Simulation summary

We ran HSE06 ΔSCF on a Si atom (bonded to 4 O at 1.53 to 1.69 Å; 1.5 Å from the defect's centre; 4.0 Å into the amorphous SiO2 from the interface) at an O dangling bond (backed by one Si) (charge -1; 5.5 Å into the amorphous SiO2 from the interface) in a stack of SiO$_2$/Si$_{0.75}$Ge$_{0.25}$(001) stack with the Si$_{0.75}$Ge$_{0.25}$ coherently strained to silicon (remark: atoms' shifts narrowly missed their lab check; one small model of the interface; the alloy is an ordered stand-in; the frozen core made Si's shifts 12% too large in test molecules) and found that its Si 2p chemical shift relative to the same atom in the absence of the defect is -2.73 eV.
When interstitial C next to interstitial H in diamond cubic Si (Fd-3m) (charge -1, atom: Si with 1 C at 1.88 Å and 2 Si at 2.30 to 2.31 Å, 1.9 Å from the defect) is calculated with HSE06 ΔSCF on r2SCAN geometries (remark: such values missed their lab check; one k-point can split like atoms by about 0.3 eV; the frozen core may make Si's shifts 10 to 20% too large), the E$_B$(Si 2p) − E$_B$(Si 2p, perfect crystal) is -1.02 eV.